Calculations on Pd at the Σ7 (321)[-111] symmetric tilt grain boundary in bcc Mo (one solute atom per 0.93 nm²) with r2SCAN meta-GGA (remark: not checked against measurements) yield an E_seg^FS (substitutional site in bulk Mo → most stable site on either fracture surface, negative = bound) of -1.73 eV. With r2SCAN meta-GGA, we obtain for zinc at the coincidence-lattice interface of molybdenum (110) with the titanium-terminated (111) face of TiN (one solute atom per 0.98 nm², with TiN strained 0.2% and -2.7% to fit a 14:13 surface-cell match at 0.8° rotation) (remark: not checked against measurements; an idealized interface, with no sites tried inside the TiN) a surface segregation energy, substitutional solute in bulk Mo to the TiN fracture surface, negative if bound of -0.68 eV.